| compound | symmetry | theory | result |
|---|---|---|---|
| SrCa3Pt | Cmmm | r2SCAN meta-GGA | mean Bader charge (Sr) 0.86 e; mean Bader charge (Pt) -2.80 e |
| pyroxene SrCoGe₂O₆ | - | r2SCAN+U | largest spin moment within a sphere 2.64 μB |
| monoclinic C₃H₅LiO₄ | P2₁/c, No. 14 | r2SCAN+rVV10 | nearest neighbours (H–O) 0.99 Å; nearest neighbours (H–C) 1.09 Å; nearest neighbours (C–O) 1.26 Å; nearest neighbours (Li–O) 1.90 Å |
| rhombohedral Ti₁₃Co₈Al₉ | R3m, No. 160 | r2SCAN meta-GGA | states at the Fermi level 0.31 per eV per atom |
| Sc4PS3 | I4/mmm | r2SCAN meta-GGA | mean Bader basin volume (Sc) 10.7 Å³; mean Bader basin volume (P) 26.7 Å³; mean Bader basin volume (S) 24.8 Å³ |
| orthorhombic SrScAsO | Pmc2₁, No. 26 | r2SCAN meta-GGA | field gradient Vzz (Sr) -2.92 ×10²¹ V/m²; field gradient's asymmetry (Sr) 0.97; quadrupole coupling size (Sr) 21.5 MHz; highest NQR line (Sr) 3.30 MHz; field gradient Vzz (Sc) -6.49 ×10²¹ V/m²; field gradient's asymmetry (Sc) 0.59 |
| orthorhombic Ba₃Au₂In₉ | Immm, No. 71 | r2SCAN meta-GGA | states at Fermi level with spin-orbit coupling 0.40 per eV per atom |
| hexagonal Ba₅Nb₃O₃F₂₀ | P6₃/m, No. 176 | r2SCAN meta-GGA | distance to the next valence band of its spin 0.00 eV; distance to the valence top of the other spin 0.00 eV |
| tetragonal Y₄MgAl₃ | P4/mmm, No. 123 | r2SCAN meta-GGA | absorption of a small sphere in water (400 to 700 nm) 14 μm²/μm³; absorption of a small sphere in water (700 to 1350 nm) 2.8 μm²/μm³ |
| hexagonal ErTmH₂I₄ | P-6m2, No. 187 | r2SCAN+rVV10 shifted to the HSE06 gap | refractive index at 589 nm (across c) 2.43; refractive index at 589 nm (along c) 2.39 |
| orthorhombic HfTi₅Zn₆ | Immm, No. 71 | r2SCAN meta-GGA | nearest neighbours (Ti–Zn) 2.67 Å; nearest neighbours (Hf–Zn) 2.79 Å |
| CoP4O12 | C2/c | r2SCAN+U | mean Bader charge (Co) 1.91 e; mean Bader charge (P) 3.87 e; mean Bader charge (O) -1.45 e |
| triclinic C₁₇H₁₃Cl₂NO₄ | P-1, No. 2 | r2SCAN+rVV10 | electron effective mass 9.30 electron masses |
| orthorhombic CsTl₃Te₂ | Immm, No. 71 | r2SCAN+rVV10 | energy above hull 58 meV/atom; cohesive energy 2.68 eV/atom; density 7.05 g/cm³; formation energy with spin-orbit coupling -0.502 eV/atom |
| rhombohedral Sr₂Am(PO₄)₂ | R-3m, No. 166 | HSE06 hybrid DFT | calculated least direct gap 2.20 eV |
| orthorhombic Ca₂Pt₈P | Amm2, No. 38 | r2SCAN meta-GGA | reflectance (450 nm) 56 %; reflectance (550 nm) 61 %; reflectance (633 nm) 63 %; reflectance (650 nm) 63 % |